First-principles data

According to MS2, the (100) face of orthorhombic NaTaO3 (sodium tantalum oxide) (Cmcm) (3.6 Å thick film) has an ionization potential of 6.63 eV.
At the TPSS level, IrO2 (P42/mnm) shows a mean density of states in a window of roughly ±0.4 eV centred on E_F of 0.478 states/eV per atom.